Computed values

Mn₁₂Ge₁₁O₃₃(CO₃) (P1) | hybrid DFT (HSE06) (remark: the magnetic order is undecided) | magnetic moment per atom 0.00 Bohr magnetons per atom
Li₇MgSi₈O₇N₉ (P1) | r²SCAN+rVV10 | magnetic moment per atom 0.00 Bohr magnetons per atom
TlAuS₂ (Cmcm) | hybrid DFT (HSE06) | magnetic moment per atom 0.00 Bohr magnetons per atom
NpB6O12 (P1) | r²SCAN+rVV10 (remark: the magnetic order is undecided) | magnetic moment per atom 0.00 Bohr magnetons per atom
B2O3 (Pbcn) | PBE0 | magnetic moment per atom 0.00 Bohr magnetons per atom
Bi₄Ta₂O₁₁ (P1̄) | hybrid DFT (HSE06) | magnetic moment per atom 0.00 Bohr magnetons per atom
Ag₁₅BiAl₁₆Te₈S₂₄ (P1) | r²SCANh | magnetic moment per atom 0.00 Bohr magnetons per atom
MgSiTeO₆ (P312) | DFT (r2SCAN) | magnetic moment per atom 0.00 Bohr magnetons per atom
Mg₂PI (P3̄m1) | hybrid DFT (HSE06) | magnetic moment per atom 0.00 Bohr magnetons per atom
CaMgW₂O₈ (C2/m) | hybrid DFT (HSE06) | magnetic moment per atom 0.00 Bohr magnetons per atom
NaHg₂AlO₄ (P4₂/mcm) | DFT (r2SCAN) | magnetic moment per atom 0.00 Bohr magnetons per atom
Ba₃ScPt₂Zn₂O₃ (P4/nmm) | DFT (r2SCAN) (remark: the magnetic order is undecided) | magnetic moment per atom 0.05 Bohr magnetons per atom
Ac₂Pd₆Si (P3̄m1) | DFT (r2SCAN) | magnetic moment per atom 0.00 Bohr magnetons per atom
Zr4VMoC2N2 (Pmma) | DFT (r2SCAN) | magnetic moment per atom 0.00 Bohr magnetons per atom
Te₁₆O₃₃ (P1) | r²SCAN+rVV10 | magnetic moment per atom 0.00 Bohr magnetons per atom
Ba2TiO4 (I4/mmm) | r²SCAN+rVV10 | magnetic moment per atom 0.00 Bohr magnetons per atom